- Y₂Sc₃AlN₆ (Cm, No. 8): DFT-PBE crystallographic density Dx 4.806 g/cc, mean nearest-neighbour (NN) spacing 2.210 Å, lattice constant a 16.83 Å, unit-cell parameter b 3.234 Å, c-axis lattice parameter 5.670 Å, ∠(a, c) of the conventional cell 108.4 °